{"formula": "IrMn2N", "sg": "No. 187", "case": "(11-20)-oriented surface, 11.9 Å film", "xc": "HSE06", "total magnetic moment per atom [μ_B/atom]": 1.99}
{"formula": "Ag3Pd5", "sg": "No. 69", "case": "(110)-oriented surface, 6.8 Å film", "xc": "HSE06", "calculated band gap [eV]": 0.00}
{"formula": "Ti5SiO12", "sg": "No. 1", "xc": "PBEsol", "remark": "doubtful", "orientationally averaged effective hole mass (harmonic average) [m_0]": 2.511}
{"formula": "BC8 Si", "case": "substitutional vanadium, 1 in 64", "xc": "rMS-RPBEl", "remark": "doubtful: the moment doesn't fit the electron count, so bands are partly filled on this k-mesh", "M_tot per cell [μ_B]": 2.503, "largest local spin magnetic moment μ_spin [μ_B]": 1.987}
{"formula": "CdAg2O4", "sg": "No. 88", "xc": "r²SCAN", "average volume per atom [Å^3/atom]": 12.4}
{"formula": "ordered In0.625Ga0.375As", "sg": "No. 156", "case": "neutral Ga(In) center (site 3 of 3), 32-atom cell", "xc": "r²SCAN", "mean outward displacement of first-shell atoms from the defect site [Å]": -0.122, "largest atomic shift in the host crystal [Å]": 0.144}
{"formula": "six-layer hexagonal RuBaO3", "case": "Y(Ba) center (site 1 of 2), 1 in 6", "xc": "r2SCAN+rVV10", "DOS near EF (about ±0.4 eV) [states/eV per atom]": 0.597}
{"formula": "A15 PtV3", "case": "Co(V) center, 1 in 24", "xc": "r²SCAN", "a [Å]": 4.772, "average nearest-neighbor distance at the 14-coordinate dopant site [Å]": 2.759, "relative variation of the volume per atom [%]": -0.753}